First-principles data

| Crystal | Symmetry | System | Method | Remark | Result |
|---|---|---|---|---|---|
| RbNiBr3 | P63/mmc | (10-10) surface, 6.3 Å film | HSE | not the ground state | surface energy 0.08 J/m² |
| RbNa₂H₃ | Immm | (010) facet, film thickness 9.5 Å | HSE | - | distance between the film's outermost nuclei 7.296 Å; shortest distance between two atoms 2.202 Å |
| V3Co7 | C2/m | (100) surface, 18.6 Å film | EV93 | doubtful: the cells may be in different spin or electronic states, so their differences needn't come from the stated change | work function 3.49 eV |
| MgS₂ | Pa3̄ | (001) facet, film thickness 12.1 Å | SevenNet-0 (machine-learned potential) | - | surface energy 0.34 J/m² |
| NiCuTe | - | (001) film, about 12 Å thick (on the ordered crystal's own axes), with Mn for the outermost Cu | HSE | - | density of states within about 0.2 eV of the Fermi level 0.269 states/eV per atom; spin polarisation near the Fermi level 25.50 %; largest spin moment on one atom 4.297 μB |
| Hf₂Zr₃Se₁₀ | P1̄ | sulfur on the selenium site (site 3 of 5), 1/20 substitution | PET-OMAD-S+D3(BJ) (machine-learned potential) | - | substitution energy -0.59 eV |
| LaZr₈ | I4/mmm | (001) facet, film thickness 6.8 Å | HSE | - | work function 3.35 eV |
| LaAg₃In₂ | P6₃/mmc | (101̄0) facet, film thickness 8.3 Å | PET-OMAD-S (machine-learned potential) | - | surface energy 0.90 J/m² |
| Ni₃InN | Pm3̄m | phosphorus on the nitrogen site, doped with 25% phosphorus | r²SCAN | - | lattice constant a 3.918 Å; mean distance from the doped site to its 6 nearest neighbours 2.171 Å; change in volume per atom 6.415 % |
| Rb₂AgVSe₄ | Fddd | (100) facet, film thickness 7.4 Å | r²SCAN+rVV10 | - | electron affinity 4.07 eV |
| Mo4CrW3Mn4Al4 | P-43m | - | SevenNet-0 (machine-learned potential) | not the ground state | volume 14.3 Å³ per atom |
| γ-Ti3O5 | C2/c | - | GFN1-xTB (tight binding) | - | density of states within about 0.4 eV of the Fermi level 1.374 states/eV per atom |
| Sr₂Cu | I4/mmm | (101) facet, film thickness 11.0 Å | GGA-PBEsol | - | calculated band gap 0.00 eV |
| RuFe₂Ga | F4̄3m | - | GGA-PBEsol | - | density of states within about 0.4 eV of the Fermi level 1.041 states/eV per atom; spin polarisation near the Fermi level 3.98 %; largest spin moment on one atom 2.583 μB |
| gold | Im3̄m | (311) facet, film thickness 9.3 Å | r²SCAN+SOC | doubtful | density of states within about 0.2 eV of the Fermi level 0.281 states/eV per atom |
| TlHClBr | Cm | (010) surface, 12.5 Å film | HSE | - | calculated smallest direct gap 4.447 eV |